At the r²SCAN+rVV10 level, C4H9N3O6 in P1 shows an effective electron mass at 20° to the [1−10] direction of 9.7 mₑ and an effective electron mass at 3° to the [110] direction of 14 mₑ.
According to r²SCAN, CuInTiS4 in Imma has an elastic stiffness constant C11 of 146 GPa, an elastic stiffness constant C12 of 49.7 GPa, an elastic stiffness constant C13 of 59.6 GPa, an elastic stiffness constant C22 of 143 GPa, an elastic stiffness constant C23 of 72.0 GPa and an elastic stiffness constant C33 of 120 GPa.
At the r²SCAN level, LiBS2O8 in Pc shows a Bader volume averaged over Li sites of 3.3 Å^3, a Bader volume averaged over B sites of 1.1 Å^3, a Bader volume averaged over S sites of 3.5 Å^3 and a Bader volume averaged over O sites of 16.4 Å^3.
At the r²SCAN shifted to the HSE06 gap level, Sr4Sn4O11 in Pm shows a theoretical onset energy in excess of the band gap E_g of 0.80 eV, an optical absorption edge at 10 μm⁻¹ (direct transitions only) of 2.24 eV and an ideal PCE at 0.5 μm absorber thickness (direct transitions only) of 9.6 %.
According to r²SCAN, CaPd4Zn2 in Fmmm has a Pd 4d orbital occupancy per atom of 9.6, a palladium 4d band centre (filled states only, Fermi level at zero) of -2.68 eV, a Zn 3d orbital occupancy per atom of 10 and a zinc 3d band centre (filled states only, Fermi level at zero) of -7.27 eV.
At the r²SCAN level, CaPt2Ga2 in I4/mmm shows a real part ε_1 of the complex permittivity for 633 nm light of -7.4 and an ε″(633 nm) of 15.
At the r²SCAN level, Ba4Ag2O in I4/mmm shows a L* of 62, a CIELAB a* of 25, a CIE b* of -4 and a C* value in CIELAB color space of 25.
According to r²SCAN, ScTiCo2 in P4/mmm has a magnetic moment per atom of 0.27 Bohr magnetons per atom.
At the r²SCAN level, CsLiN2H4S2O6 in P-1 shows a G of 9.6 GPa, a Young's modulus E of 24.7 GPa, a Poisson's coefficient ν of 0.29, a density ρ of 2.71 g cm⁻³, a modulus of hydrostatic compression of 16.6 GPa and a universal anisotropy index A^U of 1.9.
According to r²SCAN, Ag2AlGeS4 in I-4 has a m_e* in the ab plane of 1.9 mₑ and an electron effective mass along c of 3.5 mₑ.
At the r²SCAN level, LaZrTaIr2 in I-4m2 shows a K_0 of 149 GPa.
According to r²SCAN, YSb5O12 in R-3m has an average volume per atom of 13.6 Å3/atom.